[r²SCAN] Ni on a Si site at the Σ5 (310)[001] symmetric tilt grain boundary of CaF2-type CoSi₂, 1 solute atom per 0.89 nm² (remark: not checked against measurements): lowest segregation energy, referenced to a substitutional site in bulk CoSi₂ (negative values favour segregation) = -1.57 eV
[r²SCAN] substitutional B at a Si site of the coincidence interface joining Si-terminated CoSi₂(111) to body-centred cubic Ta(110), substituting on the most compressed Si site, solute coverage 1 atom/1.22 nm², coincidence of 5:8 surface cells, twist angle 24.7°, in-plane strain in Ta of 0.5% and -1.5% (remark: not checked against measurements; an idealized interface, with no sites tried inside the Ta): impurity segregation energy with respect to a substitutional lattice site in bulk CoSi₂ (negative if bound) = -0.57 eV
[r²SCAN] Cl substituting for Co at the coincidence interface of Si-terminated CoSi2(111) with N-terminated wurtzite AlN(000-1), substituting on the most open Co site, one solute atom per 1.10 nm², matched at 9:13 surface cells, rotated by 13.9°, AlN strained by 0.7% and 0.7% (remark: not checked against measurements; an idealized interface, with no sites tried inside the AlN; may depend strongly on the coverage; the solute relaxes over 1 Å off that site): impurity segregation energy with respect to a substitutional lattice site in bulk CoSi₂ (negative if bound) = -0.94 eV
[r²SCAN] Cl substituting for Si at the coincidence interface of Si-terminated CoSi2(111) with Ru(0001), substituting on the most open Si site, one solute atom per 0.86 nm², matched at 7:13 surface cells, rotated by 5.2°, Ru strained by 2% and 2% (remark: not checked against measurements; an idealized interface, with no sites tried inside the Ru): impurity segregation energy with respect to a substitutional lattice site in bulk CoSi₂ (negative if bound) = -0.27 eV
[PBEsol] Cl substituting for Si at the coincidence interface of Si-terminated CoSi2(111) with Ta-terminated WC-type TaN(0001), one solute atom per 0.86 nm², matched at 7:12 surface cells, rotated by 10.9°, TaN strained by -2.2% and -2.2% (remark: not checked against measurements; an idealized interface, with no sites tried inside the TaN): lowest segregation energy, referenced to a substitutional site in bulk CoSi₂ (negative values favour segregation) = -1.01 eV
[r²SCAN] Si-terminated CoSi₂(111)/Si-terminated 3C-SiC(111) coincidence interface with S on the Co site, areal solute density 1/1.10 nm⁻², commensurate 9:13 surface cells, θ = 13.9°, ε(SiC) = 1.5%, 1.5% (remark: not checked against measurements; an idealized interface, with no sites tried inside the SiC): lowest segregation energy, referenced to a substitutional site in bulk CoSi₂ (negative values favour segregation) = -0.42 eV